| Formula | Symmetry | System | Functional | Remark | Result | observed |
|---|---|---|---|---|---|---|
| Sc₅Al₂P₇ | C2/m | - | LAK | - | D(E) averaged from about 0.4 eV below to about 0.4 eV above EF 0.085 states/eV per atom | - |
| Co₂OS | P-6m2 | at 10 GPa | rSCAN | doubtful | D(E) averaged from about 0.2 eV below to about 0.2 eV above EF 0.420 states/eV per atom | - |
| Ge₃HfF₁₀ | Pmmm | in the Sn₃HfF₁₀ lattice | DFT (PBEsol) | - | computed energy band gap 2.40 eV | - |
| CaHfRu4Ge4 | C2/m | +3.6% shear strain between [001] and [010] | MS2 | - | computed energy band gap 0.00 eV | - |
| Ge₂C₃ | R3m | at 8 GPa | rVV10 | - | D(E) averaged from about 0.2 eV below to about 0.2 eV above EF 0.157 states/eV per atom | - |
| 2H-YCuO2 | P63/mmc | - | DFT-LDA | - | computed energy band gap 2.77 eV | YCuO2 (phase not stated): optical gap = 3.5 eV |
| HgPbF6 | P4/mmm | on the lattice of HgGeF6 | r2SCAN+D3(BJ) | - | D(E) averaged from about 0.2 eV below to about 0.2 eV above EF 0.106 states/eV per atom | - |
| In₃GaPAs₃ | R3m | +3% uniaxial deformation along [11-20] | GFN1-xTB (tight binding) | - | cell volume per atom 26.4 Å³ per atom | - |
| Rb₂AgSbO₄ | P2₁/m | - | HSE06@PBE | - | computed direct gap Eg,dir 2.630 eV | - |
| HfP2S6 | Fdd2 | - | HSE06@PBE | - | computed energy band gap 3.45 eV | - |
| CSi₂ | Cm | - | GFN1-xTB (tight binding) | - | cell volume per atom 14.3 Å³ per atom | - |
| SnGeO₄ | Cmmm | +3% uniaxial deformation along [001], cell otherwise fixed | WC | doubtful: the gap is so narrow that the bands may be crossed or inverted | computed direct gap Eg,dir 0.142 eV | - |